Calculated properties

| formula | symmetry | method | shear modulus μ [GPa] | modulus of elasticity in tension [GPa] | ν | density [g/cc] | K [GPa] | universal anisotropy index A^U | measured |
|---|---|---|---|---|---|---|---|---|---|
| VMoRh6 | P-6m2 | r2SCAN meta-GGA | 144 | 371 | 0.29 | 11.6 | 288 | 0.13 | - |
| AgMg2Nb2O8 | P-1 | r2SCAN meta-GGA | 50.9 | 134 | 0.32 | 5.04 | 115 | 0.76 | - |
| ErP | No. 225 | r2SCAN meta-GGA | 69.3 | 167 | 0.21 | 7.48 | 94.9 | 0.40 | density 7.472 g/cm³ (X-ray) |
| ScCu2 | No. 139 | r2SCAN meta-GGA | 46.1 | 122 | 0.32 | 6.42 | 112 | 1.5 | - |
| OsCl2F2 | No. 65 | r2SCAN+rVV10 | 17.8 | 43.9 | 0.24 | 5.70 | 21.4 | 3.2 | - |
| zinc-blende ZnS | F-43m | r2SCAN meta-GGA | 35.8 | 93.1 | 0.30 | 4.13 | 78.5 | 0.90 | shear modulus 31.2 GPa (β), Young's modulus 75 GPa (zincblende), Poisson's ratio 0.29 (sphalerite, CVD material), density 4.09 g/cm³ (sphalerite), bulk modulus 77.1 GPa (cubic) |
| AuSnNb2S4 | No. 164 | r2SCAN meta-GGA | 36.6 | 96.3 | 0.32 | 6.54 | 85.7 | 3.1 | - |
| NiGaSi | No. 129 | r2SCAN meta-GGA | 52.6 | 141 | 0.34 | 6.28 | 147 | 0.27 | - |
| TaPtCu | No. 44 | r2SCAN meta-GGA | 93.1 | 247 | 0.33 | 16.5 | 237 | 1.2 | - |
| BiZnO2F | No. 99 | r2SCAN meta-GGA | 30.6 | 80.1 | 0.31 | 7.47 | 59.6 | 2.9 | - |
| SrCuInSe3 | No. 11 | r2SCAN+rVV10 | 27.4 | 69.7 | 0.27 | 5.75 | 50.5 | 0.34 | - |
| Pd4Pt4Sn | I4/mmm | r2SCAN meta-GGA | 55.0 | 152 | 0.38 | 15.8 | 215 | 0.90 | - |